compound  space group  system  method  frequency below which heat is carried in 100 nm grains (50%) [cm-1]  frequency below which heat is carried in 100 nm grains (90%) [cm-1]
GaAlTe₂  No. 187  calculated at 600 K  r²SCAN+rVV10  56  87
La2Ti4O11  C2/c  at 600 K  r2SCAN meta-GGA  58  336
BaSrMgSbAs  Cmc21  at 300 K  r²SCAN+rVV10  51  105
Ba₃FeSbO₇  No. 107  calculated at 600 K  r²SCAN+U  71  311
LiAgGa₂Te₄  No. 82  calculated at 300 K  r²SCAN+rVV10  32  77
Bi₄Ti₃O₁₂  No. 9  calculated at 300 K  r2SCAN meta-GGA  105  464
Ba2AlRuO6  Fm-3m  at 300 K  r2SCAN meta-GGA  98  323
Ga₂SiS  No. 122  calculated at 300 K  r2SCAN meta-GGA  68  130
rutile SnO2  P42/mnm  at 300 K  r2SCAN meta-GGA  140  274
LaV(PO₄)₂  No. 5  calculated at 600 K  r²SCAN+U  100  529
AlSbO4  Cmmm  at 600 K  r2SCAN meta-GGA  169  388
stannite Cu₂MgSnS₄  -  calculated at 300 K  r2SCAN meta-GGA  46  87
Sr₄Ru₄O₁₁  No. 1  calculated at 300 K  r2SCAN meta-GGA  89  555
MoBr₃  No. 193  calculated at 300 K  r²SCAN+U+rVV10  55  218
ZnSeO₄  No. 63  calculated at 300 K  r2SCAN meta-GGA  80  226
Ti₂Ru₃Sb₂  No. 160  calculated at 300 K  r2SCAN meta-GGA  95  190
InAl₄S₇  No. 31  calculated at 300 K  r2SCAN meta-GGA  56  184
Ba₂AgScO₄  No. 123  calculated at 300 K  r2SCAN meta-GGA  103  357
SrAl₂S₄  No. 66  calculated at 300 K  r2SCAN meta-GGA  115  276
RbH3P2O6  P-1  at 300 K  r2SCAN meta-GGA  45  409
Zn₃MnSe₄  No. 215  calculated at 600 K  r2SCAN meta-GGA  54  118
Na₄La₃CeS₈  No. 166  calculated at 300 K  r²SCAN+rVV10  69  115
MnTaWO₆  No. 102  calculated at 600 K  r²SCAN+U  82  277
CaSc₂S₄  No. 62  calculated at 600 K  r2SCAN meta-GGA  82  237